DFT results

crystal; case; functional; remark; result
Ru(10-10) at a terrace loading of 1.1 F/nm²; etch step *RuO3 + *F → RuO3F(g) (the Ru is an adatom, and takes F from the terrace), 0.92 nm² slab cell; r2SCAN+rVV10; r2SCAN+rVV10's magnetism here may be an artefact; Bader charge of the reacting F atom at the transition state -0.65 e
ZnF₂ (110) with one ZnF₂ unit added; ligand transfer F* + AlCl(CH3)2 → CH3* + AlFCl(CH3), which hands CH3 to the added Zn atom (originally bonded to 5 F), 1.65 nm² slab cell; r2SCAN+rVV10; -; "Bader charge of the reacting F atom at the transition state -0.88 e; Bader charge of the reacting Al atom at the transition state 2.45 e; Bader charge of the reacting C atom at the transition state -0.48 e"
Re(0001) at a terrace loading of 3.8 F/nm²; etch step *ReF4 + *F → ReF5(g) (the Re is an adatom, and takes F from the terrace), 1.05 nm² slab cell; r2SCAN+rVV10; -; Bader charge of the reacting F atom at the transition state -0.68 e
(100) face of β-ZrF₄; "ligand transfer F* + SiCl4 → Cl* + SiFCl3, which hands Cl to a top Zr atom (originally bonded to 6 F; already with 2 Cl in place of as many F), 1.54 nm² slab cell"; r2SCAN+rVV10; -; "Bader charge of the reacting F atom at the transition state -0.87 e; Bader charge of the reacting Si atom at the transition state 3.03 e; Bader charge of the reacting Cl atom at the transition state -0.62 e"